DFT results

According to ωB97X-D3(BJ), WBr4F + HF → WBr3F2 + HBr (gas-phase protonolysis) has a length of the newly formed W–F bond in the first product of 1.82 Å, a BO_Mayer(W–F) of the new bond in product 1 of 1.10, a Hirshfeld charge of W in the first product of 0.62 e, a H-Br distance (new bond, second product) of 1.42 Å and a Mayer bond order of the new H-Br bond in the second product of 0.99.